Simulation summary

At the harmonic transition-state theory on rev-vdW-DF2 level, the reaction MoCp(CO)2(NO)* → MoCp(CO)(NO)* + CO* on Mo(110) precovered with 11.4 H per nm² (cell cross-section 1.75 nm^2) (remark: this method missed its lab check on clean surfaces' barriers; the barrier may be too high, as the path starts above the reactants' lowest state; may be too fast, as any rise to the separated fragments isn't counted) shows a log10 γ (reaction probability per gas-phase collision with the surface, no blocking by the layer, 300 °C) of 0.0.
According to harmonic transition-state theory on RPBE//rev-vdW-DF2, the reaction Ru(chd)(CO)3* → Ru(chd)(CO)2* + CO* on Ru(0001) precovered with 10.1 H per nm² (1.59 nm² cell, chd: 1,3-cyclohexadiene) (remark: the search may have missed a lower arrangement of the layer; no saddle was found on the path; may be too fast, as any rise to the separated fragments isn't counted) has a log10 γ (reaction probability per gas-phase collision with the surface, no blocking by the layer, 300 °C) of -3.6.
According to harmonic transition-state theory on r²SCAN+rVV10//rev-vdW-DF2, the reaction Cu(acac)2* → Cu(acac)* + acac* on Al-terminated θ-CuAl2(001) precovered with 15.9 Al per nm² (1.83 nm² cell, acac: acetylacetonate) (remark: the same calculation in rev-vdW-DF2 missed its lab check on clean surfaces' barriers; the saddle is mainly another motion than the bond's breaking; may be too fast, as any rise to the separated fragments isn't counted) has a log10 of the reactive sticking probability at 300 °C of 0.0.
At the harmonic transition-state theory on optB88-vdW//rev-vdW-DF2 level, the elementary step CH3CH(CH3)OH* → CH3C(CH3)OH* + H* on CO-covered Rh(111) with 9.9 preadsorbed CO per nm² (cell cross-section 1.01 nm^2) (remark: the same calculation in rev-vdW-DF2 missed its lab check on clean surfaces' barriers; the barrier may be too low, as DFT didn't follow the whole path; any barrier to entering the layer is left out; may be too fast, as any rise to the separated fragments isn't counted) shows a log10 γ (reaction probability per gas-phase collision with the surface, no blocking by the layer, 300 °C) of -4.0.